DFT results

| compound | case | theory | remark | result |
|---|---|---|---|---|
| SiGe (F-43m) with B on 1.56% of the Ge sites (3.7×10²⁰ cm⁻³) | ordered alloy, periodic array of neutral dopants, at the undoped r2SCAN lattice, no spin-orbit coupling | TASK on r²SCAN geometries | the same calculation in HSE06 missed its lab check | calculated band-gap change ΔEg for jellium hole doping of the pure host to the same carrier concentration 0.009 eV; hole effective mass from the plasma frequency (undoped host in jellium, same p) 0.273 m_0; unscreened free-carrier plasma energy of the dopant-free host under p-type jellium doping to the same carrier concentration 1.36 eV |
| SiGe:Ga (F-43m, N_Ga = 8.7×10²⁰ cm⁻³, 3.7% of Si sites) | ordered alloy, periodic array of neutral dopants, at the undoped r2SCAN lattice, no spin-orbit coupling | LAK on r²SCAN geometries | the same calculation in HSE06 missed its lab check | calculated band-gap change ΔEg for jellium hole doping of the pure host to the same carrier concentration 0.018 eV; hole effective mass from the plasma frequency (undoped host in jellium, same p) 0.343 m_0; unscreened free-carrier plasma energy of the dopant-free host under p-type jellium doping to the same carrier concentration 1.87 eV |
| InP:Se (F-43m, N_Se = 6.1×10²⁰ cm⁻³, 3.12% of P sites) | periodic array of neutral dopants, at the undoped r2SCAN+rVV10 lattice, no spin-orbit coupling | HSE06 on r²SCAN geometries | this method missed its lab check | calculated change in Eg on adding as many electrons to the undoped host in jellium -0.034 eV |
| Ga-doped Si3Ge (P-4m2, 1.04% of Si sites substituted, 3.8×10²⁰ cm⁻³) | ordered alloy, periodic array of neutral dopants, site beside 2 Si and 2 Ge, at the undoped r2SCAN lattice, site symmetry mm2, no spin-orbit coupling | TASK on r²SCAN geometries | the same calculation in HSE06 missed its lab check; another form is close in energy, and other methods may prefer it | calculated band-gap change ΔEg for jellium hole doping of the pure host to the same carrier concentration 0.008 eV; hole effective mass from the plasma frequency (undoped host in jellium, same p) 0.295 m_0; unscreened free-carrier plasma energy of the dopant-free host under p-type jellium doping to the same carrier concentration 1.33 eV |
| Te-doped 3C-SiC (F-43m, 4.5×10²⁰ cm⁻³, 0.926% of C sites substituted) | periodic array of neutral dopants, at the undoped r2SCAN lattice, no spin-orbit coupling | LAK on r²SCAN geometries | the same calculation in HSE06 missed its lab check | calculated change in Eg on adding as many electrons to the undoped host in jellium -0.030 eV; electron effective mass from the plasma frequency (undoped host in jellium, same n) 0.356 m_0; unscreened plasma frequency of the undoped host with the same number of electrons in a jellium background 1.86 eV |